DFT results

LiMgGaO3 in Cmc21, (010) surface | band alignment in G0W0 (on r2SCAN's bands) | ionisation energy by G0W0: 7.76 eV | electron affinity by G0W0 at the most stable face: 2.01 eV
CsZr6C4Sb3 in R-3m | r²SCAN | bulk modulus: 58 GPa
Ba2BiAlO6 in R-3m | r²SCAN | bulk modulus: 116 GPa
cubic double perovskite Ba2YBiO6 | r2SCAN+rVV10 | net magnetic moment: 0.0 μB per atom